Computed values

Q: What does SevenNet-l3i5 (machine-learned potential) give for InSiTe4TlZn (#23) ([100] axis strained uniaxially by +1%)?
A: The elastic strain energy is 0.469 meV atom⁻¹ and the applied uniaxial stress (σ > 0 for tension) is 0.471 GPa.

Q: What does LDA give for LiLuNiSn (#216) ((001) plane strained biaxially by +2%, remaining dimensions unchanged)?
A: The elastic strain energy is 9.234 meV atom⁻¹ and the average in-plane normal stress (+ tensile, − compressive) is 4.496 GPa.

Task: estimate the PET-OMat-S (machine-learned potential) result for ordered Hg0.5Zn0.5Te (#115) ((001)-plane biaxial strain: +3%).
Answer: elastic strain energy 7.695 meV atom⁻¹ and average in-plane normal stress (+ tensile, − compressive) 1.220 GPa

Q: What does mBEEF give for ordered PbS0.4Se0.6 (#139) ((001)-plane biaxial strain: +3%)?
A: The elastic strain energy is 17.73 meV atom⁻¹ and the average in-plane normal stress (+ tensile, − compressive) is 3.187 GPa.

Task: estimate the PBEsol result for LiCaRuGa3 (R3m) (+1.5% biaxial strain in the (0001) plane, other dimensions held) (remark: doubtful: two programs disagree under PBEsol).
Answer: elastic strain energy 4.266 meV atom⁻¹

Task: estimate the PBEsol result for AcHgIO6 (#149) ((0001)-plane biaxial strain: -3%).
Answer: elastic strain energy 18.12 meV atom⁻¹ and average in-plane normal stress (+ tensile, − compressive) -6.244 GPa

Task: estimate the PBEsol result for Rb2Sc2F4Br3Cl (I4mm) (-1.5% biaxial strain in the (001) plane).
Answer: elastic strain energy 4.528 meV atom⁻¹ and average in-plane normal stress (+ tensile, − compressive) -2.061 GPa

Task: estimate the r2SCAN+D3(BJ) result for HfZrSnS6 (Cm) (+2% biaxial strain in the (001) plane, other dimensions held).
Answer: elastic strain energy 9.159 meV atom⁻¹ and average in-plane normal stress (+ tensile, − compressive) 3.076 GPa

Task: estimate the MACE-MPA-0 (machine-learned potential) result for Mo2Ag2Cu (I4mm) (+0.8% uniaxial strain along [001]).
Answer: elastic strain energy 0.349 meV atom⁻¹ and applied uniaxial stress (σ > 0 for tension) 0.890 GPa

Task: estimate the PBEsol result for Au2BaP4 (#70) ((010)-plane biaxial strain: -1%).
Answer: elastic strain energy 0.746 meV atom⁻¹ and average in-plane normal stress (+ tensile, − compressive) -0.550 GPa

Task: estimate the r2SCAN result for chalcopyrite zinc germanium phosphide ((110)-plane biaxial strain: +1%).
Answer: elastic strain energy 2.310 meV atom⁻¹ and average in-plane normal stress (+ tensile, − compressive) 1.835 GPa

Q: What does MS-PBEl give for CdMgSSe (R3m) (+0.75% biaxial strain in the (0001) plane)?
A: The elastic strain energy is 0.706 meV atom⁻¹ and the average in-plane normal stress (+ tensile, − compressive) is 0.681 GPa.